crystal & symmetry & system & method & remark & formation energy relative to that of In's most stable site (extreme Ni-rich limit, where a native defect costs no energy) [eV] & formation energy relative to that of In's most stable site (extreme Al-rich limit, where a native defect costs no energy) [eV] & formation energy relative to that of In's most stable site (chemical potentials midway between their two extremes) [eV] \\
\hline
nickel monoaluminide & Pm-3m & In incorporated on the Al sublattice & RPBE & not checked against measurements & 0.00 & 0.00 & 0.00 \\